First-principles data

crystal; space group; theory; ⟨ε_static⟩; average polar optical phonon (POP) energy [meV]; average phonon energy ⟨ħω⟩ [meV]; lab value
Zn3MgS4; #121; r²SCAN; 8.0; 44; 28; -
chalcopyrite GaCuS2; -; r²SCAN; 9.8; 41; 27; static permittivity = 7.6
ZnCd3S4; #215; r²SCAN; 9.1; 37; 22; -
Ge4Te3Se; #160; r²SCAN; 90.7; 19; 14; -
InCu2BS4; #82; r²SCAN; 10.3; 36; 32; -
orthorhombic CdCu2GeS4; -; r²SCAN; 10.3; 31; 25; -
zinc-blende MgSe; #216; r²SCAN; 6.7; 43; 24; -
TaLi7O6; #146; r²SCAN; 11.7; 83; 52; -